[r²SCAN + T-matrix and Boltzmann transport] 4H-carborundum (P6₃mc), Fe replacing C (Fe_C), 4H polytype, quasi-cubic (k) C site, charge +1, 1 unpaired electron, Fe relaxed off the site, like an interstitial beside a vacancy, no free-carrier scattering, 1e20 defects/cm³, averaged over directions (remark: this method missed its lab check on dopants that give free carriers; the defect's scattering is probably a little low; leaves out scattering by the defect's spin or reorientation; may not be converged in the phonon mesh): 300 K lattice thermal conductivity with phonon MFPs boundary-limited to 20 nm = 22.0 W/mK, 300 K lattice thermal conductivity with phonon MFPs boundary-limited to 100 nm = 40.9 W/mK, 300 K lattice thermal conductivity with phonon MFPs boundary-limited to 1000 nm = 64.6 W/mK
[r²SCAN + T-matrix and Boltzmann transport] alpha-gallia, C replacing O (C_O), charge -1, 1 unpaired electron, no free-carrier scattering, 1e20 defects/cm³, averaged over directions (remark: this method missed its lab check on dopants that give free carriers; leaves out scattering by the defect's spin or reorientation; the change in the bonds probably reaches beyond the atoms calculated): κ_lat at room temperature with the defects modeled as pure mass disorder = 16.3 W/mK